{"formula": "the gas-phase protolysis SiH3N(CH3)2 + PH3 → PH2SiH3 + HN(CH3)2", "xc": "ωB97X-D3(BJ)", "r_Si–P (new bond in product 1) [angstrom]": 2.24, "MBO(Si–P) for the new bond in the first product": 1.06, "Si Hirshfeld charge (first product) [e]": 0.25, "d(H–N) of the new bond in the second product [angstrom]": 1.01, "Mayer's bond order for the new hydrogen-nitrogen bond in the second-listed product": 0.98}